Calculated properties

Within RPBE, the symmetric tilt grain boundary on the (115) plane about the [1-10] axis in WSi2 (C11b structure) (remark: not checked against measurements) is found to have a grain boundary energy of 1.901 J m⁻².